Simulation summary

r²SCAN predicts that Sb substituting for Pd in MoSi2-type Ti2Pd [I4/mmm] (1 in 9) has a DOS within ~0.4 eV of EF of 0.777 states/eV per atom.
rVV10 gives Pt4HfSe9Te [P3m1, No. 156] a DOS within ~0.4 eV of EF of 0.294 states/eV per atom.